First-principles data

r2SCAN+rVV10 predicts that the reaction [C5H13O2Si]* + Ru(tmm)(CO)3 → [C5H13O2Si]Ru(tmm)(CO)2* + CO (Ru(tmm)(CO)3 = tricarbonyl(trimethylenemethane)ruthenium) at a full inhibitor layer of trimethoxy(propyl)silane (bound by Si(nPr)(OMe)3 + H* → SiC5H13O2* + CH4O; 2.8 per nm²) on a-SiO2 with a surface OH coverage of 4.1 per nm² (A = 1.45 nm² per cell) (remark: an unconfirmed saddle; one patch of a glass that a learned potential made; the slab has a lower form) has a Bader charge of the reacting O atom at the transition state of -1.40 e, a Bader charge of the reacting Ru atom at the transition state of 0.87 e and a Bader charge of the reacting C atom at the transition state of 1.15 e.